baddeleyite (zirconium dioxide), N-H pair (N_{O}–H_{i}), charge -1, spin 1/2, on the O site with 3 Zr at a mean 2.09 Å, about C1 symmetry, nucleus: Zr with 7 O at 2.09 to 2.27 Å, 3.3 Å from the atom with the most spin by PBEsol on HSE06 geometries (remark: not checked against measurements; this charge is never the stable one) -> ⁹¹Zr quadrupole coupling constant C_Q -15.9 MHz